Q: What does LAK on r²SCAN geometries give for a Zn atom (bonded to 4 O; 3.96 Å from the defect) at an O vacancy holding one H (charge +1; as H on metal; the missing O was bonded to 2 Ga and 1 Zn; nearest metals Ga at 1.7 Å, Zn at 1.8 Å, Ga at 2.8 Å, Zn at 3.4 Å and Ga at 3.7 Å) in low-density amorphous InGaZnO4 (5.24 g/cm³) (remark: such values missed their lab check; a learned potential made the glass; the structure isn't a minimum in HSE06; includes a lasting rearrangement of the glass)?
A: The quadrupole coupling C_Q of ⁶⁷Zn is 22.3 MHz.